DFT results

We ran HSE06+D3 on Cu2NiWS5 [P21/m] and found that its volume is 15.6 Å³ per atom.